DFT results

monoclinic hafnia (No. 14), nearest-neighbor Nb_Hf–Al_Hf pair, charge -1, spin 1/2, about C1 symmetry, nucleus: Hf with 7 O at 2.03 to 2.25 Å, 3.38 Å from the atom with the most spin by HSE06 (remark: hardly checked against measurements for such a metal; the isotropic part lacks core polarization) => ¹⁷⁷Hf isotropic hyperfine parameter a_iso 21.3 MHz, ¹⁷⁷Hf dipolar HFC A_dip (A∥ = A_iso + 2A_dip) 0.49 MHz